First-principles data

## orthorhombic Ti2CuSbO6 (Cmmm, No. 65)
r²SCAN+rVV10 results
density: 5.60 g/cm³
energy above competing phases: 196 meV/atom
cohesive energy: 5.69 eV/atom
states at Fermi level: 0.19 per eV per atom

## monoclinic Cr2Ge (C2/m, No. 12)
r2SCAN meta-GGA results
density: 6.64 g/cm³
energy above competing phases: 31 meV/atom
cohesive energy: 3.60 eV/atom
states at Fermi level: 0.46 per eV per atom

## tetragonal Ga2ZnSiO6 (P4_2/nmc, No. 137)
r2SCAN meta-GGA results
density: 5.37 g/cm³
energy above competing phases: 73 meV/atom
cohesive energy: 5.13 eV/atom

## orthorhombic AlAu3O4 (Cccm, No. 66)
r2SCAN meta-GGA results
density: 9.63 g/cm³
energy above competing phases: 94 meV/atom
cohesive energy: 4.17 eV/atom

## trigonal Bi2AgTe4 (P3m1, No. 156)
r²SCAN+rVV10 results
density: 7.80 g/cm³
energy above competing phases: 16 meV/atom
cohesive energy: 2.80 eV/atom
states at Fermi level: 0.21 per eV per atom

## wurtzite GeSi
r2SCAN meta-GGA results
density: 3.93 g/cm³
cohesive energy: 4.25 eV/atom

## mackinawite (FeS)
r2SCAN meta-GGA results
density: 3.74 g/cm³
energy above competing phases: -40 meV/atom
cohesive energy: 4.36 eV/atom
observed: density 4.3 g/cm³ (mackinawite, natural mineral, minor Ni, calculated from X-ray cell); FeS (phase not stated): cohesive energy 792 kJ/mol (heats of formation)

## monoclinic NbLa2Ba2As5 (P2_1/m, No. 11)
r2SCAN meta-GGA results
density: 5.58 g/cm³
energy above competing phases: 70 meV/atom
cohesive energy: 4.62 eV/atom
states at Fermi level: 0.05 per eV per atom

## trigonal GeSb4Se4 (P-3m1, No. 164)
r²SCAN+D4 results
density: 5.78 g/cm³
energy above competing phases: 43 meV/atom
states at Fermi level: 0.08 per eV per atom

## trigonal MnTe2 (P-3m1, No. 164)
r²SCAN+rVV10 results
density: 6.49 g/cm³
energy above competing phases: -21 meV/atom
cohesive energy: 3.21 eV/atom
states at Fermi level: 0.41 per eV per atom
observed: MnTe2 (Pa-3): density 6.15 g/cm³ (from lattice constant)

## triclinic W2SnZrN6 (P1, No. 1)
r²SCAN+rVV10 results
density: 9.28 g/cm³
energy above competing phases: 175 meV/atom
cohesive energy: 6.08 eV/atom

## orthorhombic NiTcSi2 (Pnma, No. 62)
r2SCAN meta-GGA results
density: 6.90 g/cm³
energy above competing phases: 30 meV/atom
cohesive energy: 5.58 eV/atom
states at Fermi level: 0.32 per eV per atom

## Ag2ScSbO5 (P3)
r²SCAN+rVV10 results
density: 6.22 g/cm³
energy above competing phases: 42 meV/atom
cohesive energy: 4.83 eV/atom
states at Fermi level: 0.06 per eV per atom

## MnZrGeN3 (Pc)
r2SCAN meta-GGA results
density: 6.00 g/cm³
energy above competing phases: 109 meV/atom
cohesive energy: 5.37 eV/atom
states at Fermi level: 0.11 per eV per atom

## Ti3Ni5B2 (P4/mbm)
r2SCAN meta-GGA results
density: 6.91 g/cm³
energy above competing phases: 196 meV/atom
cohesive energy: 5.43 eV/atom
states at Fermi level: 0.86 per eV per atom

## BaCa2O3 (P21/m)
r2SCAN meta-GGA results
density: 4.58 g/cm³
energy above competing phases: 46 meV/atom
cohesive energy: 5.47 eV/atom